Within RPA@r2SCAN, MoRh (R-3m) is found to have a formation energy of 0.0 eV/atom. Within PET-OMat-S (machine-learned potential), ZnGa4As4S (R3m) (remark: without LO-TO splitting) is found to have a highest zone-center phonon of 322 cm-1. Within HSE06, CaHfPt2Sn (I-4m2) is found to have a lowest optical phonon at the zone centre (negative if imaginary) of 80.79 cm⁻¹. MgSbO2F (P2_1/m) (+2% uniaxial strain along [001]) was studied in rVV10, where its lowest optical phonon at the zone centre (negative if imaginary) equals 87.25 cm⁻¹.